Compound & Space group & Theory & Result & experiment \\
\hline
Na$_2$S$_2$O$_8$ & P$\bar{1}$ & r2SCAN & crystal density 2.58 g cm⁻³; signed distance to the hull of all other phases (positive above) 74 meV per atom; cohesive energy (E$_{coh}$) 4.10 eV atom⁻¹ & density 2.4 g/cm³ (298 K) \\
GeSi$_2$O$_6$ & I2$_1$2$_1$2$_1$ & PBE & crystal density 2.63 g cm⁻³; cohesive energy (E$_{coh}$) 5.89 eV atom⁻¹ & - \\
La$_2$O$_2$Se & P$\bar{3}$m1 & r²SCAN+rVV10 & crystal density 6.27 g cm⁻³; signed distance to the hull of all other phases (positive above) -113 meV per atom; cohesive energy (E$_{coh}$) 6.80 eV atom⁻¹ & - \\
EuTe & P6$_3$/mmc & r²SCAN+D3 & crystal density 5.39 g cm⁻³; signed distance to the hull of all other phases (positive above) 214 meV per atom; electronic density of states at the Fermi level N(E$_F$) 0.03 per eV per atom & EuTe (Fm-3m): density 6.48 g/cm³ \\